Simulation summary

Crystal & Space group & Case & Functional & Result \\
\hline
hcp Ni & P6_3/mmc & substitutional silicon impurity (SiNi), 1-in-36 replacement & DFT-r2SCAN & DOS near EF (about ±0.4 eV) 1.350 states/eV per atom; spin polarization ratio near the Fermi energy -74.51 %; largest local magnetic moment (spin contribution) 0.734 μ_B \\
Al3B2Fe4 & P4/mmm & - & DFT (LDA) & DOS near EF (about ±0.4 eV) 0.562 states/eV per atom \\
rhombohedral Po & - & - & N12-SX & DOS near EF (about ±0.2 eV) 0.441 states/eV per atom; ⟨vF⟩ 20.27 10⁵ m/s \\
(100) Ir3Y surface & C2/m & 12.9 Å thick layer & DFT-r2SCAN & mean NN distance 2.664 Å; distance between the top and bottom atomic planes of the slab 11.58 Å; smallest interatomic separation 2.473 Å \\